First-principles data

- zinc mercury sulfide ZnHgS2 in P-4m2: HSE06 (remark: doubtful: it includes the strain energy of another functional's geometry) energy of mixing from ZnS and HgS in the F-43m structure 16.90 meV/atom
- zinc mercury sulfide ZnHg3S4 in P-43m: PET-OMat-S (machine-learned potential) energy of mixing from ZnS and HgS in the F-43m structure 11.96 meV/atom